DFT results

formula & space group & system & method & remark & result \\
\hline
Ga7P2As3Sb2 & P1 & cadmium dopant on a gallium site (Cd_Ga) (site 7 of 7), substitution level 1/14 & r2SCAN meta-GGA & - & lattice constant a 3.993 Å; length of lattice vector b 5.812 Å; unit-cell edge length c 14.81 Å; doped-site bond distance d_avg, averaged over the 4 nearest neighbours 2.671 Å; relative change in mean atomic volume 1.091 % \\
beta-Ge3N4 & P63/m & Au substituting for Ge, 1 in 18 & r2SCAN meta-GGA & - & energy of substitution 7.2 eV \\
W2Ta2O11 & R-3m & zirconium dopant on a tantalum site (Zr_Ta), substitution level 1/4 & r2SCAN+rVV10 & - & total magnetic moment per cell 1 μB; maximum local spin moment 0.267 μB \\
Mo3MnAl2C2 & P3m1 & (11-20) surface, 5.9 Å film & HSE06 hybrid DFT & - & net spin moment 0.4 Bohr magnetons per atom \\
Ag2BaSiSe2Te2 & C2 & (100) face, film thickness 14.7 Å & vdW-DF-cx & doubtful: the cells may differ in a second way, such as a distortion that only some of them made, so their differences needn't come from the stated change & IP 5.0 eV \\
Sn2Ca5Sb & Fmmm & lead dopant on a tin site (Pb_Sn), substitution level 1/8 & DFT-LDA & doubtful: it includes the strain energy of another functional's geometry & energy of substitution 0.2 eV \\
Mn2Fe3Pt2Ni3 & P4mm & (110) surface, 5.5 Å film & HSEsol & not the ground state; doubtful: it includes the strain energy of another functional's geometry & surface energy per unit area 2.1 J m⁻² \\
Ti4C3Bi & P63/mmc & - & PET-OMat-S (machine-learned potential) & - & E_form -0.7 eV per atom \\